{"formula": "wurtzite AlN", "sg": "P63mc", "case": "Ca on Al's site next to Hf on Al's site, charge +1, spin 1/2, about C1 symmetry, nucleus: Ca with 5 N at 2.16 to 2.76 Å, part of the defect, 2.19 Å from the atom with the most spin", "xc": "r2SCAN on HSE06 geometries", "remark": "the isotropic part lacks core polarization", "isotropic ⁴³Ca hyperfine coupling a [MHz]": -9.89, "axial ⁴³Ca hyperfine coupling b (A∥ = a + 2b) [MHz]": -9.18}
{"formula": "α-GaN", "case": "calcium-on-gallium substitution next to a fluorine-on-nitrogen substitution (Ca_Ga–F_N), charge 0, spin 1/2, about C1 symmetry, nucleus: Ca with 1 F at 2.18 Å and 3 N at 2.21 to 2.24 Å, part of the defect, 3.12 Å from the atom with the most spin", "xc": "HSE06", "remark": "this charge is never the stable one; the isotropic part lacks core polarization", "isotropic ⁴³Ca hyperfine coupling a [MHz]": -25.1, "axial ⁴³Ca hyperfine coupling b (A∥ = a + 2b) [MHz]": -3.21}